First-principles data

[ωB97M-V/SMD//B3LYP-D4] first transition state in the aqueous cleavage of the Si-C bond of SiF3-C2H5 (a cluster model of a low-k film, as made or after a plasma) by F⁻, 3 further explicit waters, etchant at 1 mol/L, associative path; at this point: Si-F forms and Si-O forms: Si-C WBO (bond to leaving group) = 0.77, intrinsic atomic orbital (IAO) charge on the Si center = 1.92 e, charge of the departing C atom in the intrinsic atomic orbital basis = -0.74 e